DFT results

Formula & Symmetry & Theory & Resistivity times mean free path along worst axis [×10⁻¹⁶ Ω m²] \\
\hline
Sr2Ir3PdGa4 & P-4m2 & DFT-r2SCAN & 29.1 \\